Computed values

Task: estimate the HSE result for Fr2GeH6 (space group #186).
Answer: theoretical least direct gap 3.58 eV

Q: What does HSEsol give for Rb2CuInBr6 (space group Fm-3m)?
A: The volume is 29.8 Å³ per atom.

Q: What does r²SCAN+rVV10 give for AgKO2 (space group #14)?
A: The net magnetic moment is 0.00 μB per atom.

Task: estimate the G0W0 from r²SCAN result for protoenstatite (MgO3Si).
Answer: theoretical excess of the least direct gap over the band gap by G0W0, before the exciton 0.00 eV